Computed values

Compound, System, Method, Remark, Result
bare (0001) face of ruthenium, "(cyclopentadienyl)tris(dimethylamido)hafnium adsorbed on a full inhibitor layer of thiophene (bound by thiophene → C4H4S*; 2.5 per nm²), less one molecule per cell,, 1.57 nm² cell", transition-state theory on optB88-vdW//r²SCAN+rVV10, not checked against measurements; with estimated vibrations, Arrhenius E_des for intact molecular desorption at 250 °C 1.33 eV; log10 of the rate coefficient for molecular desorption in s⁻¹ at 150 °C 8.0; log10 of the rate coefficient for molecular desorption in s⁻¹ at 250 °C 11.1; log10 of the rate coefficient for molecular desorption in s⁻¹ at 350 °C 13.1
InGaZnO₄ quenched into the amorphous state at 3 K ps⁻¹, "Zn atom (bonded to 4 O; 2.36 Å from the defect) at interstitial H (charge +1; as a hydroxyl; nearest metals Zn at 2.4 Å, Zn at 2.5 Å, In at 2.6 Å, Ga at 2.9 Å and In at 3.0 Å)", HSE06 on r²SCAN geometries, such values missed their lab check; a learned potential made the glass; includes a lasting rearrangement of the glass, ⁶⁷Zn NQCC (C_Q) 24.9 MHz
the gas-phase reaction Al(N(CH3)2)F2 → Al(N(CH3)2)F + F, -, ωB97M-V//PBE0-D3(BJ), not checked against measurements, ΔH_298K of reaction 660.9 kJ/mol
the aqueous cleavage of the Si-N bond of Si(CH3)(OH)2-NHSiH3 (a cluster model of SiCN) by water (helped by H3PO4), "3 further explicit waters, etchant at 1 mol/L, associative path", ωB97M-V/SMD//B3LYP-D4, this method missed its lab check; the change with temperature is unreliable; ωB97M-V's Si-N barriers are far below those from measured etch rates, "effective activation Gibbs energy at 80 °C (maximum rise above the lowest preceding minimum, reactants included) 56.8 kJ/mol; log10(k_Eyring/s⁻¹) per bond at 80 °C with 1 mol/L etchant 4.5; effective activation Gibbs energy at 160 °C (maximum rise above the lowest preceding minimum, reactants included) 74.8 kJ/mol; log10(k_Eyring/s⁻¹) per bond at 160 °C with 1 mol/L etchant 3.9"
"SiO₂(101) (α-cristobalite, single SiOH: 4.9 nm⁻²)", "W atom (in F4HOW; bonded to O and 4 F, and to O of the surface) of the adsorbed product of the step O-WF5* + H2O → O-WF4(OH)* + HF (earlier: WF6 binds at O-H and loses F as HF), coverage 0.61 per nm²", PBEsol ΔSCF on r²SCAN+rVV10 geometries, "its lab check passed, but had no case like this; its calibration, in a metal, may not carry over; the product may have lower forms; less sure, as electrons probably drifted into a level that the hole pulls down; functionals disagree widely; less sure for a transition metal in a compound", binding energy E_b of the tungsten 4f7/2 level with respect to the vacuum level of the surface without adsorbates (calibrated to one measured line) 42.65 eV
"ZrCl₄-adsorbed hydroxylated bixbyite In₂O₃ (111) surface, 3.4 bridging OH groups/nm²", "coverage 0.56 per nm², reacted: split into ZrCl3 (on In and O) and Cl (on In), 1 Zr-Cl bond opened", HSE06-D3//r²SCAN+rVV10, not checked against measurements; other products may be lower, adsorption energy of the reacted state relative to the gas-phase molecule (negative if exothermic) -3.73 eV
otherwise H-covered Si(110), "reaction SiH3CH3(g) → SiH2CH3* + H* (dissociative adsorption; SiH2CH3 goes to the Ge atom and H to the Si atom) at two bonded surface atoms (bare Si and bare Ge), 1.25 nm² cell", r²SCAN+rVV10, -, product-state bond length of the newly formed Si–Ge bond 2.39 Å; product-state bond length of the newly formed H–Si bond 1.50 Å
"In-Ga-Zn oxide (amorphous, 4:2:3 metal atomic ratio)", "32 In atoms, defect-free, quenched sample 2", r²SCAN with semicore states, "such values missed their lab check, which had only other elements; a learned potential made the glass", ¹¹⁵In C_Q magnitude averaged over all sites 223 MHz; mean absolute value of C_Q (e²qQ/h) for ¹¹⁵In in the 14 InO5 polyhedra 226 MHz; mean absolute value of C_Q (e²qQ/h) for ¹¹⁵In in the 16 InO6 polyhedra 206 MHz